{"formula": "CaMgCd4", "sg": "C2/m", "xc": "DFT-r2SCAN", "mean Bader basin volume V_Bader of Ca [Å³]": 15.2, "mean Bader basin volume V_Bader of Mg [Å³]": 8.9, "mean Bader basin volume V_Bader of Cd [Å³]": 29.6}
{"formula": "MnCu8Ga2", "sg": "C2/m", "xc": "DFT-r2SCAN", "cell volume per atom [Å^3/atom]": 12}